monoclinic C₅H₆OS (P2₁/c) | r2SCAN+rVV10 | avg. Bader vol. (C) 10.7 Å^3 | avg. Bader vol. (H) 6.5 Å^3 | avg. Bader vol. (O) 13.6 Å^3 | avg. Bader vol. (S) 23.9 Å^3